Simulation summary

the gas-phase dissociation Nb(CF3)Cl4⁺ → Nb(CF3)Cl3 + Cl⁺ | ωB97M-V//ωB97X-D3(BJ) (remark: not checked against measurements) | 0 K dissociation energy: 6.82 eV
gas-phase dissociation CoFCl(tmeda)⁺ → CoFCl + tmeda⁺, tmeda: tetramethylethylenediamine | ωB97M-V//ωB97X-D3(BJ) (remark: not checked against measurements) | 0 K dissociation energy: 1.81 eV
gas-phase dissociation WF6(thf)⁻ (in loosely held pieces) → WF5(thf) + F⁻, thf: tetrahydrofuran | ωB97M-V//ωB97X-D3(BJ) (remark: not checked against measurements) | 0 K dissociation energy: 3.57 eV
gas-phase dissociation Sb(SiMe3)Cl2⁺ → SbCl2 + SiMe3⁺ | ωB97M-V//ωB97X-D3(BJ) (remark: not checked against measurements) | 0 K dissociation energy: 0.61 eV
gas-phase dissociation Mn(iPr-amd)2⁺ → Mn(iPr-amd) + iPr-amd⁺ (rearranged), iPr-amd: N,N'-diisopropylacetamidinato | ωB97M-V//ωB97X-D3(BJ) (remark: not checked against measurements) | 0 K dissociation energy: 3.57 eV
the gas-phase dissociation Ni(OH)(dmamp)⁻ → Ni(OH) + dmamp⁻, dmamp: 1-dimethylamino-2-methyl-2-propoxo | ωB97M-V//ωB97X-D3(BJ) (remark: not checked against measurements) | 0 K dissociation energy: 3.13 eV
gas-phase dissociation SeMe(NiPr2)⁻ (in loosely held pieces) → Se(NiPr2) + CH3⁻ | ωB97M-V//ωB97X-D3(BJ) (remark: not checked against measurements) | 0 K dissociation energy: 2.27 eV
gas-phase dissociation Co(CO)(NO)(NCMe)⁻ (rearranged) → Co(CO)(NO)⁻ + MeCN, NCMe: acetonitrile | ωB97M-V//ωB97X-D3(BJ) (remark: not checked against measurements; the double hybrid and the other functionals disagree; the ion may have a lower form; spin-contaminated) | 0 K dissociation energy: 0.52 eV
gas-phase dissociation Nb(iPr)F4⁻ → NbF4 + iPr⁻ | ωB97M-V//ωB97X-D3(BJ) (remark: not checked against measurements) | 0 K dissociation energy: 4.02 eV
gas-phase dissociation Pt(CO)3(NMe3)⁺ → Pt(CO)3 + NMe3⁺ | ωB97M-V//ωB97X-D3(BJ) (remark: not checked against measurements) | 0 K dissociation energy: 0.92 eV
the gas-phase dissociation SnH(NMe2)⁺ → SnH + NMe2⁺ (rearranged) | ωB97M-V//ωB97X-D3(BJ) (remark: not checked against measurements) | 0 K dissociation energy: 0.67 eV
gas-phase dissociation FeCpMe(CO)2⁻ → FeMe(CO)2 + Cp⁻ | ωB97M-V//ωB97X-D3(BJ) (remark: not checked against measurements; the double hybrid and the other functionals disagree; a ground state's spin is unsure) | 0 K dissociation energy: 1.88 eV
gas-phase dissociation Hf(NHtBu)(OMe)3⁻ → Hf(NHtBu)(OMe)2⁻ + OCH3 | ωB97M-V//ωB97X-D3(BJ) (remark: not checked against measurements; the ion is at best metastable) | 0 K dissociation energy: 4.18 eV
gas-phase dissociation YCl3(PMe3)⁺ → YCl3 + PMe3⁺ | ωB97M-V//ωB97X-D3(BJ) (remark: not checked against measurements) | 0 K dissociation energy: 0.58 eV